DFT results

## Si2GeSn (#25), (001) biaxial strain, ε = +4.5%
PET-OMAD-S (machine-learned potential) results
min. optical phonon freq. at Γ (imag. as negative): 76.96 cm^-1